First-principles data

* titanium vanadium tungsten nitride Ti3VWN5 (No. 160): HSE cell volume per atom 9.2 Å3/atom
* ordered Ti0.25Zr0.75SSe (No. 156), uniaxial strain ε = +0.5% along [1-100]: rev-vdW-DF2 cell volume per atom 23.0 Å3/atom